DFT results

The step along [001] on the (110) surface of Ir (Fm-3m) (unreconstructed, one layer high, from the vicinal (430) surface with terraces 9.5 Å wide) was studied in RPBE on rescaled PBEsol geometries (remark: rough, as it depends on the slab's thickness; such dipoles came out smaller than the few measured ones), where its dipole moment per step-edge period μ_step (positive for a work function decrease) equals 0.011 D.